DFT results

Calculations on PO* dissociation to O* and P* on the Mo(110) surface with RPBE//rev-vdW-DF2 (remark: not checked against measurements) yield a reaction energy (each species adsorbed separately) of -1.77 eV.

With ωB97M-V//r2SCAN+rVV10, we obtain for the ligand transfer F* + AlCl3 → Cl* + AlFCl2, which hands Cl to a top Al atom (originally bonded to 3 O and 3 F) on fluorinated α-Al2O3 (0001) surface with an F coverage of 15.3 nm⁻² (lateral cell area of 1.37 nm²) (remark: not checked against measurements; a surface atom is also pulled from its site) a reaction energy (from the separated reactants to the adsorbed products, before desorption) of 0.78 eV.

Calculations on the reaction Si-O + H2 → Si-H + H-O of one molecule with one Si-O bond in amorphous SiO2 (at one 1.63 Å bond picked as typical, with the attacked Si bonded to 4 O, and the leaving O to 2 Si at an angle of 142° to the bond) with PBE0-D3(BJ) on r2SCAN+rVV10 geometries (remark: the same calculation in r2SCAN+rVV10 missed its lab check on reaction energies; a learned potential made the glass) yield a reaction energy (from the free gas and the empty glass, negative if favourable) of 1.29 eV.

With optB88-vdW//rev-vdW-DF2, we obtain for bond cleavage in MoOBr* yielding MoO* and Br* on the Mo/N-terminated (001) facet of β-phase Mo2N (remark: this method puts whole depositions too far uphill) a reaction energy (each species adsorbed separately) of 0.68 eV.

With rev-vdW-DF2//r2SCAN+rVV10, we obtain for the reaction Ru(C5H5)* + H2 → RuH* + CpH on hydroxylated monoclinic ZrO2(-111), with 4.5 bridging OH per nm², carrying the product of O-H* + RuCp2 → O-Ru(C5H5)* + CpH (lateral cell area: 1.33 nm²) (remark: not checked against measurements; the precursor's own reaction is doubtful) a reaction energy (from the separated reactants to the adsorbed products) of 0.28 eV, a reaction energy (from the separated reactants to the separated products) of 3.20 eV and a desorption energy of the gaseous product of 2.93 eV.

Calculations on the reaction MoF6 → MoF5* + F* on Cu2O(100) with 5.6 bridging OH per nm² (a model of copper's native oxide) (1.43 nm² cell) with r2SCAN+rVV10 (remark: not checked against measurements) yield a reaction energy (from the separated reactants to the adsorbed products) of -1.34 eV.

With RPBE//rev-vdW-DF2, we obtain for the reaction Cu(hfac)(cod)* → Cu(CF3C(O)CC(CF3)O)(cod)* + H* on Cu(111) (cod: 1,5-cyclooctadiene, hfac: hexafluoroacetylacetonate) (remark: this method puts whole depositions too far uphill) a reaction energy (each species adsorbed separately) of 1.01 eV.

Calculations on Cp(ads) + O(ads) → cyclo[CCHCHCHCH](ads) + OH(ads) on the Ir(111) surface with rev-vdW-DF2 (remark: not checked against measurements) yield a reaction energy (each species adsorbed separately) of 0.86 eV.

Calculations on the reaction SiH2Cl* + H* → SiH2* + HCl(g) (elimination from an adsorbed fragment; the group's Cl leaves with the other site's H, and its Si atom bonds to that site) at neighbouring atoms of two dimers in one row (Si-SiH2Cl and Si-H) on H-terminated Si(001)-(2×1) except at the reaction site (2.36 nm² slab cell) with r2SCAN+rVV10 (remark: not checked against measurements) yield a reaction energy (to the separated products) of 2.05 eV, a reaction energy (to the adsorbed products, before desorption) of 1.85 eV and a desorption energy of the gaseous product of 0.20 eV.

Calculations on the reaction HexSH → C6H13S* + H* (by S-H scission, opening one of the surface's Si-N bonds; HexSH = hexanethiol) on a-Si3N4 with an areal density of 4.3 per nm² for NH2 and 4.3 per nm² for NH (lateral cell area: 1.16 nm²) with optB88-vdW//r2SCAN+rVV10 (remark: not checked against measurements; its edge-sharing tetrahedra may be unusually reactive; one patch of a glass that a learned potential made; the slab has a lower form) yield a reaction energy (from the separated reactants to the adsorbed products) of -1.03 eV.

With optB88-vdW//r2SCAN+rVV10, we obtain for the reaction Hf(MeCp)2Me(OMe) → C14H19HfO* + H* (by C-H scission; Hf(MeCp)2Me(OMe) = methoxo(methyl)bis(methylcyclopentadienyl)hafnium) at a full inhibitor layer of butanal (bound by butanal → C4H7O* + ½ H2; 3.8 per nm²) on clean ruthenium (0001) surface (lateral cell area: 1.57 nm²) (remark: not checked against measurements; a product has no bond to the surface, and might desorb; the inhibitors move aside, over an unknown barrier) a reaction energy (from the separated reactants to the adsorbed products) of 0.40 eV.

Calculations on the reaction [C2H5O]* + Ru(EtCp)2 → EtCp* + [C2H5O]Ru(EtCp) (Ru(EtCp)2 = bis(ethylcyclopentadienyl)ruthenium) at a full inhibitor layer of ethanol (bound by EtOH + OH* → C2H5O* + H2O; 4.7 per nm²) on amorphous Ta2O5 with 4.7 OH per nm² (1.27 nm² cell) with rev-vdW-DF2//r2SCAN+rVV10 (remark: not checked against measurements; one patch of a glass that a learned potential made; the separated products may be too high; the slab has a lower form) yield a reaction energy (from the separated reactants to the separated products) of 2.54 eV.